First-principles data

[RPBE + dilute-defect thermodynamics] tetragonal tantalum silicide Ta₂Si (I4/mcm), one added atom of tantalum, on a Si site, having kicked out the Si atom (remark: not checked against measurements): effective formation energy at low temperature (stoichiometric crystal) = 7.15 eV